Computed values

Calculations on the LiBaGaP$_2$ (100) surface (C2/m) (16.2 Å film) with r2SCAN+D3(BJ)-ATM (remark: doubtful: it includes the strain energy of another functional's geometry) yield a surface formation energy of 1.09 J m-2.
Calculations on the Sr$_2$AgAl (100) surface (P2$_1$/m) (11.9 Å film) with r2SCAN+D3(BJ)-ATM yield a surface formation energy of 0.61 J m-2.
Calculations on the (0001) surface of TiMo4 (R-3m) (18.1 Å film) with PET-OMAD-S (machine-learned potential) yield a surface formation energy of 3.03 J m-2.
Calculations on the TiPdZn$_2$ (110) surface (F$\bar{4}$3m) (6.5 Å film) with optB88-vdW (remark: doubtful: it includes the strain energy of another functional's geometry) yield a surface formation energy of 1.59 J m-2.